Simulation summary

## Pt5Al (#123), (1 1 0) slab, slab thickness = 9.8 Å
hybrid DFT (HSE06) results
electron work function: 5.33 eV